Computed values

Fm-3m TiN(100) on C2/c BiO2(11-1)
functional: r2SCAN+rVV10 with HSE06 band edges
remark: this method failed a lab check: a barrier's change between two metals on one substrate
electron barrier: 0.515 eV
hole barrier: 1.79 eV

XeF2 (211) on trigonal SiO2 (10-11), fit 3
functional: r2SCAN+rVV10 with HSE06 band edges
valence offset (film less substrate): 1.90 eV
conduction offset (film less substrate): -2.08 eV

NbAs2 (10-1) contact on LaP (100)
functional: r2SCAN+rVV10 with HSE06 band edges
remark: this method failed a lab check: a barrier's change between two metals on one substrate
electron barrier: -0.412 eV
hole barrier: 0.486 eV

RhSe in bilayer form
functional: r2SCAN+rVV10
normal stiffness: 75.2 GPa/nm
shear stiffness: 40.5 GPa/nm
gap between the layers' outermost nuclei: 2.15 Å

Ge/SiGe (Ge fraction 0.5) on a (001) Si0.09375Ge0.90625 substrate
functional: HSE06 + spin-orbit coupling
electron barrier from the first layer into the second: -0.322 eV
hole barrier from the first layer into the second: 0.338 eV
calculated first layer's gap: 0.712 eV
calculated second layer's gap: 0.727 eV

WSi2 on GaAs(110)
functional: r2SCAN meta-GGA
interface energy: 1.96 J/m²

Nb2Se3 (10-1) on top of TbN (100)
functional: r2SCAN+rVV10
remark: this method failed a lab check: work of separation
work of separation: 0.889 J/m²

CaHg3 in No. 194
functional: r2SCAN meta-GGA
density: 10.85 g/cm³
energy above competing phases: -26 meV/atom
cohesive energy: 1.30 eV/atom
states at Fermi level: 0.41 per eV per atom

Pm-3m ThTe(100) on Fd-3m LaNi2(100)
functional: r2SCAN+rVV10
work of separation: 3.08 J/m²
shortest distance across: 2.47 Å
contact potential: 0.512 eV

ScSi (010) on top of rhombohedral CuAlO2 (01-12)
functional: r2SCAN+rVV10
shortest distance across: 2.06 Å
interface dipole: -0.842 eV

ZrB12 (100) on top of Sb2Te3 (0001)
functional: r2SCAN+rVV10
shortest distance across: 2.31 Å
interface dipole: -0.358 eV

Sn (101) on top of Ag2SiS3 (10-1)
functional: r2SCAN+rVV10
remark: this method failed a lab check: work of separation
work of separation: 0.447 J/m²

TiN (100) on top of TiPtGe (100)
functional: r2SCAN+rVV10
shortest distance across: 2.04 Å
interface dipole: -1.67 eV

Si3Ge (210) [diamond structure (310)] on top of RbH (100)
functional: r2SCAN+rVV10
work of separation: 0.803 J/m²
shortest distance across: 1.51 Å
interface dipole: 2.39 eV

P63/mmc TlInS2(0001) on Fd-3m Si(110), fit 4
functional: r2SCAN+rVV10 with HSE06 band edges
valence offset (film less substrate): 0.299 eV
conduction offset (film less substrate): -0.0331 eV

HgI2 (001) on top of BaSnO3 (100)
functional: r2SCAN+rVV10
work of separation: 0.332 J/m²
shortest distance across: 2.41 Å
interface dipole: 1.34 eV

NbRu (101) on top of BaSi2O5 (100)
functional: r2SCAN+rVV10
remark: this method failed a lab check: work of separation
work of separation: 1.12 J/m²

Ni3Sn4 (20-1) on top of AgScSe2 (0001)
functional: r2SCAN+rVV10
shortest distance across: 2.56 Å
interface dipole: 0.777 eV

TiAl3 (112) on top of In2Ge2O7 (110)
functional: r2SCAN+rVV10
remark: this method failed a lab check: work of separation
work of separation: 1.93 J/m²

trigonal La2O3 (0001) on top of SnS (100)
functional: r2SCAN+rVV10
work of separation: 0.431 J/m²
shortest distance across: 2.32 Å
interface dipole: -0.648 eV

F-43m YPtSb(110) on Pnma La2TiO5(100)
functional: r2SCAN+rVV10
work of separation: 1.37 J/m²
shortest distance across: 2.11 Å
interface dipole: 0.619 eV

P21/c SrBiO3(010) on F-43m InP(110)
functional: r2SCAN+rVV10
work of separation: 1.92 J/m²
shortest distance across: 1.61 Å
interface dipole: -0.602 eV

Fm-3m Rh(111) on C2/m TaSb2(10-1)
functional: r2SCAN+rVV10
work of separation: 2.57 J/m²
shortest distance across: 2.45 Å
contact potential: 0.323 eV

Nb3Al2C in No. 213
functional: r2SCAN meta-GGA
shear modulus: 123 GPa
Young's modulus: 307 GPa